{"compound": "AlH(CH₃)₂ adsorbed on the Al/Ni-terminated (110) surface of NiAl precovered with 1.2 iPr-amd per nm²", "system": "1.64 nm² cell, iPr-amd: N,N'-diisopropylacetamidinate", "method": "rev-vdW-DF2", "shortest Al–Ni bond length between adsorbate and surface [Å]": 2.53, "shortest Al-Al bond length at the adsorbate/surface interface [Å]": 2.94, "shortest H–Ni bond length between adsorbate and surface [Å]": 1.55, "d(Al–C) in the adsorbate [Å]": 2.00, "d(Al–H) in the adsorbate [Å]": 1.91}